First-principles data

[r²SCAN+rVV10] trigonal WSnS₃Se (P3m1, No. 156), -1% biaxial strain parallel to (0001): average DOS within approximately ±0.2 eV of the Fermi level = 0.252 states/eV per atom
[PBEsol] NiSi2 (Fm-3m): average DOS within approximately ±0.2 eV of the Fermi level = 0.298 states/eV per atom, average Fermi velocity = 6.593 10⁵ m/s
[LDA] cubic ThFe₂ (Fd-3m, No. 227), at the lattice parameters of ThOs₂: average DOS within approximately ±0.2 eV of the Fermi level = 1.323 states/eV per atom, electron spin polarization in an energy window around EF = -61.01 %, largest on-site spin moment = 1.892 Bohr magnetons
[PBE] rhombohedral MnCoSn₂O₆ (R3, No. 146), -1.5% biaxial strain parallel to (0001) (remark: not the ground state; doubtful): average DOS within approximately ±0.2 eV of the Fermi level = 0.180 states/eV per atom, electron spin polarization in an energy window around EF = 28.69 %